Calculations on PtLi$_{2}$K$_{2}$O$_{4}$ (C2/m, No. 12) with r2SCAN yield a lowest zone-center optical phonon frequency (negative if imaginary) of 90.96 cm⁻¹, an average high-frequency dielectric constant of 4.120 and a long-wavelength index of refraction (isotropic average) of 2.030. Calculations on V2WMo (Fm-3m) (at 3 GPa) with SevenNet-0 (machine-learned potential) yield a lowest zone-center optical phonon frequency (negative if imaginary) of 131.6 cm⁻¹. Calculations on LiThNSe (R-3m) with PBEsol yield a lowest zone-center optical phonon frequency (negative if imaginary) of 82.52 cm⁻¹, an average high-frequency dielectric constant of 6.857, a long-wavelength index of refraction (isotropic average) of 2.619 and an optical birefringence (extraordinary minus ordinary) of -0.046. With PBEsol, we obtain for brownmillerite In$_{2}$Sr$_{2}$O$_{5}$ (+2% strain applied along the [001] axis) a lowest zone-center optical phonon frequency (negative if imaginary) of 68.80 cm⁻¹.